Relaxed structures from a DFT study of these cases:
- the reaction Ti(Me2amd)2* + F* + H(Me2amd)(g) → Ti(Me2amd)3* + HF(g) (Me2amd = N,N'-dimethylacetamidinate) at a top Ti atom (originally bonded to 4 O and 2 F) on fluorinated anatase TiO2(101), with 10.3 F per nm²
- the reaction Ti(Me2amd)3* + F* → Ti vacancy + TiF(Me2amd)3(g) (Me2amd = N,N'-dimethylacetamidinate) at a top Ti atom (originally bonded to 4 O and 2 F) on fluorinated anatase TiO2(101), with 10.3 F per nm²
- the reaction Ti* + 4 F* → Ti vacancy + TiF4(g) at a top Ti atom (originally bonded to 4 O and 2 F) on fluorinated anatase TiO2(101), with 10.3 F per nm²
- the reaction Ti* + 4 F* + 3 H(Me2amd)(g) → Ti vacancy + TiF(Me2amd)3(g) + 3 HF(g) (Me2amd = N,N'-dimethylacetamidinate) at a top Ti atom (originally bonded to 4 O and 2 F) on fluorinated anatase TiO2(101), with 10.3 F per nm²
- a top Ti atom (originally bonded to 4 O and 2 F) carrying 2 Me2amd (the surface has 2 F fewer; Me2amd = N,N'-dimethylacetamidinate) on fluorinated anatase TiO2(101), with 10.3 F per nm²
- a top Ti atom (originally bonded to 4 O and 2 F) carrying 3 Me2amd (the surface has 3 F fewer; Me2amd = N,N'-dimethylacetamidinate) on fluorinated anatase TiO2(101), with 10.3 F per nm²

They can include metastable forms and reference structures, such as a clean host or a free molecule. Learned potentials proposed many of the starting structures, and made any amorphous part.

A slab (C12F21H27N6O84Ti48), relaxed in r2SCAN+rVV10 with the first 42 atoms held:
198
Lattice="11.3252 0 0 0 10.2475 0 0 0 35" pbc="T T F"
F 3.767 3.546 6.002
F 7.538 3.544 6.002
F 11.314 3.545 6
F 1.879 8.669 6.002
F 5.65 8.667 6.001
F 9.429 8.669 6.001
F 3.764 1.224 7.089
F 7.542 1.224 7.09
F 11.317 1.224 7.089
F 1.877 6.347 7.089
F 5.652 6.347 7.089
F 9.429 6.348 7.089
Ti 3.766 3.128 7.697
Ti 7.542 3.128 7.697
Ti 11.317 3.127 7.695
Ti 1.878 8.25 7.697
Ti 5.652 8.25 7.696
Ti 9.428 8.251 7.696
O 1.878 3.411 7.979
O 5.653 3.412 7.981
O 9.428 3.411 7.98
O 3.765 8.535 7.982
O 7.541 8.535 7.98
O 11.316 8.536 7.98
O 3.765 4.921 8.495
O 7.541 4.921 8.493
O 11.316 4.92 8.493
O 1.878 10.044 8.495
O 5.653 10.044 8.493
O 9.428 10.045 8.494
Ti 3.766 0.142 8.724
Ti 7.541 0.141 8.724
Ti 11.317 0.142 8.724
Ti 1.879 5.265 8.725
Ti 5.654 5.265 8.725
Ti 9.43 5.266 8.725
O 3.767 1.957 9.402
O 7.542 1.957 9.403
O 11.316 1.958 9.403
O 1.879 7.081 9.402
O 5.655 7.081 9.403
O 9.43 7.081 9.403
O 1.882 4.924 10.568
O 5.652 4.922 10.573
O 9.427 4.926 10.567
O 11.316 10.049 10.565
O 3.768 10.051 10.57
O 7.541 10.051 10.562
Ti 3.775 1.683 11.264
Ti 7.536 1.7 11.253
Ti 11.313 1.686 11.264
Ti 1.879 6.797 11.266
Ti 5.652 6.785 11.273
Ti 9.43 6.793 11.267
O 1.883 2.03 11.462
O 5.65 2.037 11.459
O 9.428 2.032 11.465
O 3.766 7.144 11.467
O 7.54 7.148 11.467
O 11.318 7.146 11.463
O 3.77 3.505 12.043
O 7.536 3.51 12.045
O 11.318 3.506 12.031
O 1.881 8.626 12.021
O 5.65 8.623 12.027
O 9.43 8.628 12.027
Ti 1.881 3.852 12.22
Ti 9.43 3.859 12.238
Ti 3.768 8.976 12.213
Ti 7.539 8.973 12.207
Ti 11.317 8.979 12.206
Ti 5.651 3.873 12.251
O 0.004 0.587 12.898
O 3.773 0.585 12.913
O 7.518 0.612 12.876
O 1.88 5.711 12.912
O 5.651 5.704 12.922
O 9.429 5.715 12.909
O 1.886 3.547 14.092
O 5.646 3.557 14.136
O 9.435 3.562 14.096
O 0.005 8.675 14.086
O 3.76 8.669 14.097
O 7.537 8.721 14.081
Ti 7.532 0.36 14.716
Ti 3.783 0.294 14.774
Ti 11.302 0.306 14.766
Ti 1.877 5.397 14.779
Ti 5.664 5.375 14.832
Ti 9.423 5.392 14.788
O 9.423 0.671 14.921
O 1.885 0.626 14.983
O 5.649 0.667 14.988
O 3.766 5.743 14.986
O 7.543 5.773 14.963
O 11.315 5.765 14.968
O 11.323 2.114 15.529
O 5.65 7.247 15.505
O 9.43 7.246 15.541
O 3.768 2.116 15.558
O 7.529 2.142 15.564
O 1.887 7.23 15.56
Ti 1.882 2.444 15.736
Ti 3.777 7.564 15.713
Ti 7.539 7.593 15.715
Ti 11.31 7.587 15.703
Ti 5.647 2.498 15.828
Ti 9.429 2.462 15.801
O 1.856 4.327 16.422
O 9.399 4.335 16.435
O 3.797 9.431 16.432
O 11.264 9.471 16.415
O 7.559 9.558 16.379
O 5.678 4.37 16.51
O 9.465 2.109 17.593
O 1.887 2.151 17.605
O 3.854 7.241 17.64
O 0.012 7.306 17.595
O 7.475 7.412 17.554
O 5.611 2.186 17.676
Ti 7.538 9.133 18.103
Ti 3.78 9.129 18.248
Ti 11.298 9.143 18.238
Ti 1.856 4.018 18.251
Ti 9.34 4.138 18.312
Ti 5.758 4.06 18.429
O 1.877 9.465 18.436
O 7.51 4.056 18.541
O 0.012 4.341 18.493
O 3.735 4.417 18.454
O 9.399 9.454 18.532
O 5.679 9.437 18.553
O 9.458 5.836 18.949
O 3.771 0.676 19.029
O 11.317 0.695 19.048
O 7.532 0.784 19.03
O 1.86 5.821 19.125
Ti 1.872 0.985 19.249
Ti 9.404 1.042 19.247
Ti 11.23 6.15 19.221
Ti 5.67 1.011 19.275
Ti 3.713 6.125 19.26
O 5.509 5.616 19.721
H 7.919 7.403 19.734
F 1.857 2.864 19.887
F 9.533 2.922 19.881
F 0.007 8.086 19.894
F 3.684 8.07 19.9
F 5.457 2.867 19.983
H 7.505 8.975 20.572
C 7.926 7.958 20.675
F 1.931 0.555 20.988
F 5.695 0.591 21.026
F 9.384 0.654 21.006
F 11.178 5.854 21.006
H 8.974 8.082 20.958
H 9.079 5.242 21.196
H 1.608 4.837 21.344
N 3.494 5.818 21.418
H 3.015 3.792 21.547
N 7.172 7.2 21.629
C 2.578 4.746 21.819
Ti 5.691 5.758 21.766
N 7.293 4.441 21.86
H 9.259 3.685 21.996
C 8.711 4.626 22.006
H 1.936 8.504 22.017
C 3.382 6.987 22.156
H 1.25 6.918 22.38
N 4.544 7.492 22.367
H 8.125 2.012 22.534
C 6.641 3.546 22.579
C 2.088 7.579 22.585
H 4.06 9.519 22.565
N 5.373 3.911 22.765
H 4.05 2.26 22.904
H 2.425 4.766 22.9
H 8.943 5.143 22.949
C 7.436 7.239 22.929
H 5.745 9.107 22.863
C 4.721 8.769 23.008
H 6.55 1.486 23.133
C 7.265 2.306 23.133
H 8.467 9.104 23.127
H 9.491 7.688 23.28
C 4.496 3.046 23.526
C 8.506 8.091 23.534
N 6.632 6.415 23.572
H 2.113 7.849 23.643
H 3.687 3.624 23.964
H 4.519 8.702 24.083
H 7.602 2.477 24.161
H 5.032 2.565 24.348
H 8.414 8.134 24.618
C 6.727 6.113 24.972
H 6.048 5.291 25.198
H 7.737 5.8 25.265
H 6.443 6.963 25.606

A slab (C12F21H27N6O84Ti48), relaxed in r2SCAN+rVV10 with the first 42 atoms held:
198
Lattice="11.3252 0 0 0 10.2475 0 0 0 35" pbc="T T F"
F 3.767 3.546 6.002
F 7.538 3.544 6.002
F 11.314 3.545 6
F 1.879 8.669 6.002
F 5.65 8.667 6.001
F 9.429 8.669 6.001
F 3.764 1.224 7.089
F 7.542 1.224 7.09
F 11.317 1.224 7.089
F 1.877 6.347 7.089
F 5.652 6.347 7.089
F 9.429 6.348 7.089
Ti 3.766 3.128 7.697
Ti 7.542 3.128 7.697
Ti 11.317 3.127 7.695
Ti 1.878 8.25 7.697
Ti 5.652 8.25 7.696
Ti 9.428 8.251 7.696
O 1.878 3.411 7.979
O 5.653 3.412 7.981
O 9.428 3.411 7.98
O 3.765 8.535 7.982
O 7.541 8.535 7.98
O 11.316 8.536 7.98
O 3.765 4.921 8.495
O 7.541 4.921 8.493
O 11.316 4.92 8.493
O 1.878 10.044 8.495
O 5.653 10.044 8.493
O 9.428 10.045 8.494
Ti 3.766 0.142 8.724
Ti 7.541 0.141 8.724
Ti 11.317 0.142 8.724
Ti 1.879 5.265 8.725
Ti 5.654 5.265 8.725
Ti 9.43 5.266 8.725
O 3.767 1.957 9.402
O 7.542 1.957 9.403
O 11.316 1.958 9.403
O 1.879 7.081 9.402
O 5.655 7.081 9.403
O 9.43 7.081 9.403
O 1.882 4.924 10.568
O 5.652 4.922 10.573
O 9.427 4.926 10.567
O 11.315 10.049 10.565
O 3.767 10.051 10.57
O 7.541 10.052 10.562
Ti 3.775 1.683 11.265
Ti 7.535 1.7 11.254
Ti 11.313 1.686 11.264
Ti 1.879 6.797 11.266
Ti 5.652 6.786 11.274
Ti 9.43 6.793 11.267
O 1.882 2.03 11.462
O 5.65 2.037 11.459
O 9.428 2.032 11.464
O 3.766 7.144 11.467
O 7.54 7.149 11.467
O 11.317 7.146 11.463
O 3.769 3.505 12.043
O 7.536 3.51 12.045
O 11.318 3.506 12.031
O 1.881 8.626 12.021
O 5.65 8.623 12.027
O 9.43 8.628 12.026
Ti 1.881 3.852 12.219
Ti 9.429 3.859 12.237
Ti 3.768 8.976 12.213
Ti 7.539 8.972 12.207
Ti 11.317 8.979 12.206
Ti 5.651 3.875 12.25
O 0.003 0.587 12.898
O 3.773 0.585 12.913
O 7.518 0.613 12.875
O 1.879 5.711 12.912
O 5.651 5.705 12.922
O 9.429 5.715 12.908
O 1.885 3.547 14.093
O 5.645 3.557 14.136
O 9.435 3.562 14.096
O 0.005 8.675 14.087
O 3.759 8.669 14.097
O 7.536 8.722 14.079
Ti 7.53 0.362 14.716
Ti 3.783 0.295 14.774
Ti 11.301 0.306 14.766
Ti 1.876 5.397 14.779
Ti 5.663 5.374 14.833
Ti 9.422 5.392 14.788
O 9.423 0.672 14.921
O 1.884 0.627 14.983
O 5.648 0.667 14.988
O 3.766 5.744 14.986
O 7.542 5.773 14.963
O 11.314 5.765 14.968
O 11.322 2.115 15.529
O 5.649 7.247 15.505
O 9.429 7.246 15.539
O 3.767 2.116 15.558
O 7.528 2.142 15.564
O 1.886 7.229 15.56
Ti 1.881 2.444 15.735
Ti 3.776 7.564 15.712
Ti 7.537 7.593 15.714
Ti 11.309 7.586 15.703
Ti 5.646 2.499 15.831
Ti 9.428 2.462 15.8
O 1.855 4.327 16.422
O 9.399 4.336 16.435
O 3.795 9.431 16.432
O 11.265 9.471 16.415
O 7.559 9.559 16.377
O 5.677 4.37 16.51
O 9.464 2.109 17.593
O 1.886 2.152 17.605
O 3.852 7.241 17.64
O 0.009 7.305 17.596
O 7.475 7.412 17.551
O 5.609 2.185 17.676
Ti 7.538 9.133 18.101
Ti 3.778 9.128 18.248
Ti 11.298 9.142 18.238
Ti 1.856 4.018 18.251
Ti 9.34 4.136 18.312
Ti 5.758 4.061 18.433
O 1.876 9.463 18.438
O 7.51 4.053 18.541
O 0.011 4.343 18.492
O 3.734 4.416 18.454
O 5.678 9.438 18.549
O 9.398 9.454 18.531
O 3.77 0.677 19.027
O 11.317 0.694 19.048
O 7.531 0.784 19.029
O 9.456 5.834 18.954
O 1.859 5.822 19.128
Ti 1.871 0.986 19.249
Ti 9.403 1.042 19.245
Ti 11.227 6.15 19.223
Ti 5.669 1.008 19.274
Ti 3.711 6.125 19.259
O 5.511 5.614 19.719
H 7.902 7.405 19.724
F 1.857 2.865 19.887
F 9.534 2.921 19.88
F 0.005 8.086 19.895
F 3.69 8.07 19.901
F 5.46 2.866 19.984
H 7.493 8.974 20.572
C 7.918 7.958 20.667
H 8.97 8.084 20.937
F 1.931 0.558 20.989
F 5.692 0.585 21.024
F 9.382 0.654 21.006
F 11.174 5.855 21.009
H 9.083 5.2 21.202
H 1.609 4.839 21.339
N 3.495 5.819 21.418
H 3.015 3.794 21.553
N 7.178 7.194 21.625
C 2.577 4.749 21.819
Ti 5.692 5.758 21.767
N 7.286 4.433 21.88
H 9.239 3.646 22.017
C 8.707 4.597 22.018
H 1.947 8.51 22.008
C 3.387 6.987 22.158
H 1.253 6.927 22.372
N 4.55 7.488 22.376
H 8.059 1.964 22.493
C 6.624 3.54 22.593
C 2.092 7.586 22.579
H 4.081 9.519 22.562
N 5.363 3.923 22.787
H 2.419 4.773 22.899
C 7.462 7.219 22.923
H 5.758 9.092 22.889
H 4.026 2.284 22.959
H 8.952 5.12 22.956
C 4.729 8.765 23.017
C 7.231 2.28 23.125
H 8.501 9.076 23.119
H 6.494 1.481 23.151
H 9.53 7.656 23.189
C 8.56 8.054 23.502
C 4.482 3.077 23.564
N 6.642 6.411 23.566
H 2.113 7.859 23.636
H 3.68 3.668 23.997
H 7.614 2.439 24.138
H 4.509 8.701 24.088
H 5.019 2.606 24.393
H 8.528 8.077 24.588
C 6.758 5.993 24.928
H 7.252 5.014 25
H 5.764 5.883 25.368
H 7.325 6.698 25.543

A slab (C12F21H27N6O84Ti48), relaxed in r2SCAN+rVV10 with the first 42 atoms held:
198
Lattice="11.3252 0 0 0 10.2475 0 0 0 35" pbc="T T F"
F 3.767 3.546 6.002
F 7.538 3.544 6.002
F 11.314 3.545 6
F 1.879 8.669 6.002
F 5.65 8.667 6.001
F 9.429 8.669 6.001
F 3.764 1.224 7.089
F 7.542 1.224 7.09
F 11.317 1.224 7.089
F 1.877 6.347 7.089
F 5.652 6.347 7.089
F 9.429 6.348 7.089
Ti 3.766 3.128 7.697
Ti 7.542 3.128 7.697
Ti 11.317 3.127 7.695
Ti 1.878 8.25 7.697
Ti 5.652 8.25 7.696
Ti 9.428 8.251 7.696
O 1.878 3.411 7.979
O 5.653 3.412 7.981
O 9.428 3.411 7.98
O 3.765 8.535 7.982
O 7.541 8.535 7.98
O 11.316 8.536 7.98
O 3.765 4.921 8.495
O 7.541 4.921 8.493
O 11.316 4.92 8.493
O 1.878 10.044 8.495
O 5.653 10.044 8.493
O 9.428 10.045 8.494
Ti 3.766 0.142 8.724
Ti 7.541 0.141 8.724
Ti 11.317 0.142 8.724
Ti 1.879 5.265 8.725
Ti 5.654 5.265 8.725
Ti 9.43 5.266 8.725
O 3.767 1.957 9.402
O 7.542 1.957 9.403
O 11.316 1.958 9.403
O 1.879 7.081 9.402
O 5.655 7.081 9.403
O 9.43 7.081 9.403
O 1.882 4.924 10.568
O 5.652 4.922 10.573
O 9.427 4.926 10.567
O 11.315 10.049 10.565
O 3.768 10.051 10.57
O 7.541 10.052 10.562
Ti 3.775 1.683 11.264
Ti 7.535 1.7 11.254
Ti 11.313 1.686 11.264
Ti 1.879 6.797 11.266
Ti 5.652 6.786 11.273
Ti 9.43 6.793 11.267
O 1.882 2.03 11.462
O 5.65 2.037 11.459
O 9.428 2.031 11.464
O 3.766 7.144 11.466
O 7.54 7.149 11.467
O 11.317 7.146 11.462
O 3.769 3.505 12.043
O 7.536 3.51 12.044
O 11.318 3.506 12.03
O 1.881 8.626 12.02
O 5.65 8.623 12.027
O 9.43 8.628 12.026
Ti 1.881 3.852 12.22
Ti 9.429 3.859 12.237
Ti 3.768 8.976 12.213
Ti 7.539 8.972 12.207
Ti 11.317 8.979 12.206
Ti 5.651 3.874 12.251
O 0.003 0.586 12.898
O 3.773 0.584 12.913
O 7.517 0.613 12.876
O 1.879 5.711 12.912
O 5.651 5.704 12.922
O 9.429 5.715 12.908
O 1.885 3.547 14.092
O 5.645 3.557 14.136
O 9.434 3.562 14.095
O 0.005 8.675 14.087
O 3.759 8.669 14.097
O 7.536 8.721 14.079
Ti 7.53 0.362 14.716
Ti 3.782 0.295 14.774
Ti 11.301 0.305 14.765
Ti 1.876 5.397 14.779
Ti 5.663 5.374 14.832
Ti 9.423 5.392 14.788
O 9.423 0.671 14.921
O 1.884 0.626 14.984
O 5.647 0.667 14.988
O 3.766 5.743 14.986
O 7.542 5.772 14.963
O 11.314 5.765 14.968
O 11.322 2.114 15.529
O 5.649 7.247 15.504
O 9.429 7.246 15.54
O 3.767 2.116 15.558
O 7.528 2.142 15.563
O 1.887 7.229 15.561
Ti 1.88 2.444 15.736
Ti 3.776 7.564 15.712
Ti 7.537 7.593 15.714
Ti 11.309 7.586 15.704
Ti 5.646 2.498 15.831
Ti 9.428 2.461 15.8
O 1.855 4.326 16.422
O 9.398 4.335 16.435
O 3.795 9.431 16.432
O 11.264 9.471 16.415
O 7.558 9.559 16.378
O 5.677 4.37 16.51
O 9.464 2.108 17.593
O 1.887 2.151 17.605
O 3.854 7.241 17.64
O 0.009 7.305 17.596
O 7.474 7.412 17.551
O 5.608 2.185 17.676
Ti 7.537 9.133 18.101
Ti 3.779 9.129 18.248
Ti 11.297 9.142 18.238
Ti 1.856 4.017 18.251
Ti 9.341 4.137 18.312
Ti 5.758 4.062 18.432
O 1.876 9.464 18.437
O 7.51 4.052 18.542
O 0.012 4.343 18.492
O 3.734 4.416 18.454
O 9.397 9.454 18.532
O 5.677 9.437 18.552
O 3.769 0.676 19.028
O 11.316 0.694 19.049
O 7.53 0.784 19.029
O 9.456 5.833 18.953
O 1.859 5.822 19.127
Ti 1.871 0.985 19.249
Ti 9.403 1.042 19.245
Ti 11.228 6.15 19.223
Ti 5.669 1.01 19.276
Ti 3.711 6.125 19.258
O 5.513 5.616 19.718
H 7.908 7.402 19.724
F 1.854 2.864 19.887
F 9.537 2.921 19.879
F 0.004 8.086 19.896
F 3.687 8.069 19.9
F 5.458 2.867 19.984
H 7.49 8.97 20.569
C 7.92 7.957 20.666
H 8.971 8.087 20.937
F 1.929 0.556 20.988
F 5.694 0.589 21.025
F 9.38 0.656 21.006
F 11.175 5.854 21.009
H 9.083 5.196 21.212
H 1.613 4.832 21.336
N 3.498 5.815 21.417
H 3.021 3.789 21.553
N 7.183 7.189 21.624
C 2.58 4.744 21.817
Ti 5.696 5.755 21.763
N 7.285 4.426 21.884
H 9.238 3.636 22.014
C 8.707 4.587 22.024
H 1.95 8.507 22.023
C 3.391 6.982 22.158
H 1.258 6.92 22.376
N 4.554 7.485 22.371
H 8.056 1.961 22.517
C 6.621 3.539 22.604
C 2.097 7.578 22.586
H 4.083 9.515 22.559
N 5.362 3.925 22.797
H 2.421 4.768 22.897
C 7.466 7.217 22.922
H 5.761 9.091 22.881
H 4.018 2.294 22.991
H 8.952 5.102 22.965
C 4.733 8.762 23.012
C 7.225 2.281 23.144
H 8.509 9.073 23.112
H 6.487 1.482 23.169
H 9.534 7.652 23.193
C 8.564 8.053 23.5
C 4.481 3.091 23.586
N 6.646 6.412 23.566
H 2.12 7.843 23.646
H 3.684 3.691 24.017
H 4.517 8.698 24.084
H 7.603 2.441 24.159
H 5.019 2.626 24.417
H 8.528 8.082 24.586
C 6.747 6.008 24.933
H 7.232 5.026 25.02
H 5.748 5.91 25.366
H 7.315 6.715 25.545

A slab (C12F21H27N6O84Ti48), relaxed in r2SCAN+rVV10 with the first 42 atoms held:
198
Lattice="11.3252 0 0 0 10.2475 0 0 0 35" pbc="T T F"
F 3.767 3.546 6.002
F 7.538 3.544 6.002
F 11.314 3.545 6
F 1.879 8.669 6.002
F 5.65 8.667 6.001
F 9.429 8.669 6.001
F 3.764 1.224 7.089
F 7.542 1.224 7.09
F 11.317 1.224 7.089
F 1.877 6.347 7.089
F 5.652 6.347 7.089
F 9.429 6.348 7.089
Ti 3.766 3.128 7.697
Ti 7.542 3.128 7.697
Ti 11.317 3.127 7.695
Ti 1.878 8.25 7.697
Ti 5.652 8.25 7.696
Ti 9.428 8.251 7.696
O 1.878 3.411 7.979
O 5.653 3.412 7.981
O 9.428 3.411 7.98
O 3.765 8.535 7.982
O 7.541 8.535 7.98
O 11.316 8.536 7.98
O 3.765 4.921 8.495
O 7.541 4.921 8.493
O 11.316 4.92 8.493
O 1.878 10.044 8.495
O 5.653 10.044 8.493
O 9.428 10.045 8.494
Ti 3.766 0.142 8.724
Ti 7.541 0.141 8.724
Ti 11.317 0.142 8.724
Ti 1.879 5.265 8.725
Ti 5.654 5.265 8.725
Ti 9.43 5.266 8.725
O 3.767 1.957 9.402
O 7.542 1.957 9.403
O 11.316 1.958 9.403
O 1.879 7.081 9.402
O 5.655 7.081 9.403
O 9.43 7.081 9.403
O 1.878 4.921 10.563
O 5.657 4.919 10.57
O 9.422 4.921 10.568
O 3.767 10.05 10.567
O 7.543 10.051 10.564
O 11.315 10.051 10.565
Ti 3.777 1.678 11.263
Ti 7.539 1.67 11.277
Ti 11.304 1.7 11.269
Ti 1.881 6.803 11.268
Ti 5.669 6.796 11.272
Ti 9.415 6.79 11.271
O 1.881 2.027 11.46
O 5.652 2.03 11.464
O 9.425 2.031 11.463
O 3.768 7.144 11.462
O 7.543 7.145 11.466
O 11.315 7.152 11.461
O 3.77 3.503 12.038
O 11.313 3.507 12.027
O 1.879 8.627 12.019
O 5.656 8.627 12.016
O 9.429 8.628 12.031
O 7.538 3.504 12.052
Ti 1.883 3.851 12.196
Ti 5.656 3.873 12.227
Ti 9.419 3.867 12.24
Ti 3.774 8.965 12.207
Ti 7.542 9.005 12.234
Ti 11.31 8.985 12.168
O 3.772 0.577 12.91
O 7.536 0.592 12.907
O 11.306 0.596 12.902
O 1.884 5.705 12.9
O 5.654 5.705 12.911
O 9.431 5.703 12.909
O 1.867 3.533 14.074
O 5.652 3.557 14.123
O 9.432 3.551 14.118
O 3.78 8.65 14.084
O 0.005 8.687 14.068
O 7.525 8.687 14.083
Ti 3.777 0.281 14.763
Ti 7.54 0.266 14.837
Ti 11.292 0.332 14.767
Ti 1.887 5.392 14.768
Ti 5.682 5.395 14.815
Ti 9.398 5.378 14.81
O 3.774 5.759 14.945
O 7.54 5.769 14.938
O 1.876 0.64 14.959
O 5.647 0.643 15.008
O 9.427 0.667 14.978
O 11.317 5.747 14.953
O 3.768 2.105 15.536
O 1.881 7.215 15.545
O 9.433 7.245 15.503
O 7.532 2.12 15.59
O 11.317 2.121 15.556
O 5.652 7.239 15.557
Ti 11.305 7.586 15.587
Ti 1.891 2.457 15.695
Ti 3.778 7.547 15.709
Ti 5.657 2.494 15.761
Ti 9.415 2.49 15.816
Ti 7.549 7.619 15.761
O 1.957 4.323 16.388
O 3.7 9.41 16.396
O 11.296 9.446 16.413
O 7.575 9.467 16.415
O 5.677 4.378 16.483
O 9.359 4.366 16.472
O 11.279 7.252 17.521
O 1.894 2.168 17.604
O 5.601 2.221 17.634
O 9.456 2.179 17.645
O 7.554 7.29 17.58
O 3.806 7.226 17.664
Ti 1.91 3.985 18.229
O 0.074 4.405 18.233
Ti 3.77 9.143 18.211
Ti 11.291 9.151 18.227
O 5.643 9.502 18.338
Ti 5.729 4.05 18.37
Ti 9.314 4.113 18.386
O 3.743 4.475 18.419
Ti 7.537 8.91 18.351
O 7.515 4.173 18.528
O 1.855 9.424 18.479
O 9.413 9.423 18.537
O 3.727 0.699 18.959
O 11.31 0.682 18.962
O 7.536 0.794 19.04
Ti 0.011 6.15 18.965
Ti 1.869 0.98 19.222
Ti 5.686 0.982 19.165
Ti 9.379 1.006 19.233
Ti 3.74 6.165 19.339
O 1.859 5.749 19.351
O 9.663 5.66 19.394
O 5.457 5.537 19.78
F 5.507 2.841 19.92
F 1.821 2.907 19.894
F 9.567 2.92 19.932
F 0.061 7.924 19.888
F 3.774 8.133 19.881
F 7.302 8.396 20.047
F 5.524 0.482 20.885
F 1.863 0.599 20.968
F 9.477 0.625 20.981
H 3.711 2.425 21.245
H 9.47 7.129 21.429
H 2.185 4.593 21.633
N 3.595 6.142 21.552
Ti 5.733 5.423 21.817
N 7.181 3.964 21.901
N 7.728 6.078 21.929
H 1.501 6.199 21.909
H 6.445 2.029 22.048
H 8.164 8.123 21.999
H 2.032 8.249 22.01
H 8.2 2.132 22.075
C 8.155 4.838 22.125
C 2.368 5.558 22.097
C 3.961 7.348 22.144
H 6.409 9.193 22.107
C 8.65 7.173 22.152
N 5.241 7.473 22.229
C 3.777 2.543 22.317
H 9.797 3.477 22.285
H 10.256 5.192 22.285
C 7.28 2.617 22.407
H 3.314 9.353 22.473
N 4.562 3.715 22.618
C 9.515 4.471 22.624
C 2.942 8.339 22.6
H 4.231 1.627 22.71
H 2.753 2.617 22.7
C 5.881 8.604 22.854
H 2.457 5.407 23.179
H 9.075 7.145 23.165
H 5.166 9.252 23.364
H 7.263 2.606 23.508
H 6.603 8.24 23.585
H 9.515 4.478 23.719
H 2.688 8.184 23.653
C 4.745 4.142 23.837
N 5.512 5.242 23.861
H 3.54 2.666 24.826
H 6.769 6.445 24.993
C 4.18 3.509 25.073
C 5.774 5.998 25.052
H 5.059 6.822 25.19
H 3.602 4.235 25.648
H 4.988 3.155 25.718
H 5.744 5.378 25.953

A molecule (C12FH27N6Ti), relaxed in r2SCAN+rVV10:
47
C12FH27N6Ti
Ti 0.607 -0.148 0.243
F 1.774 -0.242 1.629
N -1.388 0.039 -0.552
C -2.081 0.332 -1.775
C -1.911 0.305 0.639
C -3.328 0.749 0.846
N -1.014 0.161 1.594
C -1.257 0.343 2.995
H -1.555 -0.135 -2.609
H -2.124 1.41 -1.985
H -3.111 -0.047 -1.78
H -4.023 0.038 0.394
H -3.568 0.85 1.901
H -3.495 1.711 0.355
H -1.986 -0.375 3.391
H -1.615 1.351 3.245
H -0.319 0.187 3.529
N 2.029 0.942 -0.875
C 3.394 0.551 -1.153
C 1.792 2.019 -0.122
C 2.851 2.991 0.29
N 0.548 2.028 0.308
C 0.088 2.986 1.278
H 3.872 1.229 -1.869
H 4.015 0.511 -0.249
H 3.392 -0.446 -1.589
H 3.362 2.597 1.175
H 2.429 3.959 0.551
H 3.596 3.119 -0.493
H -0.99 2.877 1.402
H 0.55 2.849 2.264
H 0.276 4.015 0.954
N 0.06 -2.199 0.559
C -0.94 -2.865 1.345
C 0.223 -2.442 -0.725
C -0.49 -3.515 -1.487
N 1.031 -1.54 -1.281
C 1.206 -1.46 -2.709
H -0.817 -2.58 2.389
H -0.849 -3.955 1.285
H -1.962 -2.595 1.042
H -1.447 -3.123 -1.845
H 0.086 -3.839 -2.352
H -0.702 -4.373 -0.853
H 0.28 -1.632 -3.269
H 1.951 -2.18 -3.069
H 1.559 -0.459 -2.959

A molecule (C12FH27N6Ti), relaxed in r2SCAN+rVV10:
47
C12FH27N6Ti
Ti -0.066 -0.339 0.011
F -0.415 -2.152 0.104
N 0.083 -0.775 -2.041
C 0.084 -2.019 -2.769
C -0.755 0.215 -2.343
C -1.626 0.227 -3.563
N -0.778 1.126 -1.392
C -1.735 2.197 -1.36
H -0.906 -2.488 -2.818
H 0.452 -1.887 -3.794
H 0.745 -2.72 -2.262
H -1.9 1.244 -3.838
H -1.131 -0.256 -4.404
H -2.548 -0.324 -3.361
H -2.773 1.841 -1.367
H -1.606 2.889 -2.202
H -1.584 2.76 -0.44
N 1.525 -0.88 1.275
C 1.849 -2.117 1.94
C 2.402 -0.262 0.484
C 3.844 -0.655 0.385
N 1.815 0.667 -0.241
C 2.473 1.366 -1.31
H 2.146 -2.912 1.244
H 2.655 -1.984 2.672
H 0.968 -2.471 2.472
H 4.438 0.127 -0.084
H 4.254 -0.879 1.37
H 3.938 -1.562 -0.219
H 2.882 0.692 -2.072
H 3.287 2.004 -0.945
H 1.739 2.008 -1.796
N -1.983 -0.221 0.863
C -2.997 -1.214 1.113
C -1.54 0.59 1.823
C -2.163 0.694 3.182
N -0.442 1.214 1.451
C 0.359 1.988 2.358
H -3.093 -1.844 0.23
H -3.974 -0.755 1.308
H -2.754 -1.874 1.955
H -1.736 -0.069 3.841
H -1.964 1.666 3.63
H -3.238 0.528 3.138
H 0.681 1.417 3.238
H -0.166 2.885 2.707
H 1.255 2.313 1.828
